Computed values

According to HSE03, HfPt2Ge3 in Pm has a density of states within about 0.2 eV of the Fermi energy of 0.449 states/eV per atom.

At the r²SCAN level, TiRh2In in P4/mmm shows a density of states within about 0.2 eV of the Fermi energy of 0.635 states/eV per atom, a ⟨vF⟩ of 3.302 10⁵ m/s, a direction-averaged Drude plasma frequency of 3.769 eV, an intraband plasma energy for polarisation parallel to the basal plane of 4.378 eV, a ħω_p,c of 2.071 eV and a product of resistivity and electron mean free path, averaged over directions of 13.98 10⁻¹⁶ Ω m².

According to AM05, Ca2HfZrSb4 in P2/m has a density of states within about 0.2 eV of the Fermi energy of 0.231 states/eV per atom.

According to AM05, TaTiMo2 in C2/m has a density of states within about 0.2 eV of the Fermi energy of 1.096 states/eV per atom and a ⟨vF⟩ of 4.602 10⁵ m/s.

According to WC, TiCoAl in I4mm has a density of states within about 0.2 eV of the Fermi energy of 0.961 states/eV per atom and a ⟨vF⟩ of 2.229 10⁵ m/s.

According to GGA-PBEsol, BaRhZn2 in R-3m has a density of states within about 0.2 eV of the Fermi energy of 0.521 states/eV per atom, a modulus of rigidity (Hill average) of 16.03 GPa, a VRH-averaged elastic modulus E of 44.21 GPa, an elastic tensor component C11 of 128.7 GPa, an elastic tensor component C12 of 64.52 GPa and an elastic tensor component C13 of 24.80 GPa.

According to r²SCAN, CuAu2InSb2 in P-4m2 has a density of states within about 0.2 eV of the Fermi energy of 0.301 states/eV per atom, a direction-averaged Drude plasma frequency of 4.455 eV, an intraband plasma energy for polarisation parallel to the basal plane of 4.377 eV, a ħω_p,c of 4.606 eV, a product of resistivity and electron mean free path, averaged over directions of 20.56 10⁻¹⁶ Ω m² and an ab-plane ρ × λ of 20.82 10⁻¹⁶ Ω m².

According to WC, YAuZnIn in F-43m (on the lattice of ScAuZnIn) has a density of states within about 0.2 eV of the Fermi energy of 0.282 states/eV per atom and a ⟨vF⟩ of 9.648 10⁵ m/s.

According to r²SCAN, YZrFeAl3 in R3m has a density of states within about 0.2 eV of the Fermi energy of 0.664 states/eV per atom, a near-EF spin polarization of -13.95 % and a maximum site-projected spin moment of 2.757 μ_B.

According to LAK, CaZr2Ir2 in I4/mmm (-1.5% biaxial strain in the (001) plane) has a density of states within about 0.2 eV of the Fermi energy of 0.666 states/eV per atom, a ΔE vs. the undeformed cell of 5.176 meV/atom and a half-trace of the in-plane stress tensor (compression negative) of -2.487 GPa.

According to OFR2, AgIrCu in P4/nmm has a density of states within about 0.2 eV of the Fermi energy of 0.894 states/eV per atom.

At the vdW-DF-C09 level, LaRu2GeP in I4mm (+2% (001) biaxial strain, out-of-plane dimension fixed) shows a density of states within about 0.2 eV of the Fermi energy of 0.435 states/eV per atom, a ΔE vs. the undeformed cell of 15.98 meV/atom and a half-trace of the in-plane stress tensor (compression negative) of 6.973 GPa.

At the r²SCAN level, Lu4PAsBiSb in P2/m shows a density of states within about 0.2 eV of the Fermi energy of 0.134 states/eV per atom.

At the GGA-PBEsol level, CaZrSb2 in R3m shows a density of states within about 0.2 eV of the Fermi energy of 0.317 states/eV per atom, a ⟨vF⟩ of 5.461 10⁵ m/s, a modulus of rigidity (Hill average) of 25.62 GPa, a VRH-averaged elastic modulus E of 67.14 GPa, an elastic tensor component C11 of 81.05 GPa and an elastic tensor component C12 of 38.53 GPa.

At the rev-vdW-DF2 level, Zr2N in P42/mnm shows a density of states within about 0.2 eV of the Fermi energy of 0.505 states/eV per atom.

According to r²SCAN, Ti2InZn in P4/mmm has a density of states within about 0.2 eV of the Fermi energy of 1.056 states/eV per atom, a ⟨vF⟩ of 2.389 10⁵ m/s, a direction-averaged Drude plasma frequency of 3.520 eV, an intraband plasma energy for polarisation parallel to the basal plane of 3.862 eV, a ħω_p,c of 2.711 eV and a product of resistivity and electron mean free path, averaged over directions of 11.26 10⁻¹⁶ Ω m².

At the AM05 level, MnCo2Pd in P4mm shows a density of states within about 0.2 eV of the Fermi energy of 0.786 states/eV per atom, a ⟨vF⟩ of 2.954 10⁵ m/s, a near-EF spin polarization of -38.83 % and a maximum site-projected spin moment of 3.376 μ_B.

At the HSEsol level, CaAgZnSi2 in I-4m2 ((001) biaxial strain, ε = -1.5%) shows a density of states within about 0.2 eV of the Fermi energy of 0.147 states/eV per atom, a ΔE vs. the undeformed cell of 4.245 meV/atom and a half-trace of the in-plane stress tensor (compression negative) of -2.665 GPa.

According to HSE, PtAu5 in Cmmm has a density of states within about 0.2 eV of the Fermi energy of 0.261 states/eV per atom.

According to LDA+U, ScCu2In in Fm-3m (same cell size and shape as GdCu2In) has a density of states within about 0.2 eV of the Fermi energy of 0.406 states/eV per atom and a ⟨vF⟩ of 5.827 10⁵ m/s.

According to r²SCAN, MoNi3 in Pmmm (on the lattice of MoPt3) has a density of states within about 0.2 eV of the Fermi energy of 1.408 states/eV per atom, a ⟨vF⟩ of 2.450 10⁵ m/s, a direction-averaged Drude plasma frequency of 4.490 eV and a product of resistivity and electron mean free path, averaged over directions of 8.113 10⁻¹⁶ Ω m².

According to GAM, shandite-type Ni3In2Se2 has a density of states within about 0.2 eV of the Fermi energy of 0.578 states/eV per atom.

According to SG4, hexagonal PtSn has a density of states within about 0.2 eV of the Fermi energy of 0.359 states/eV per atom and a ⟨vF⟩ of 9.925 10⁵ m/s.

At the rMS-RPBEl level, L12 TaIr3 in Pm-3m (at 2 GPa) shows a density of states within about 0.2 eV of the Fermi energy of 0.337 states/eV per atom and a ⟨vF⟩ of 6.377 10⁵ m/s.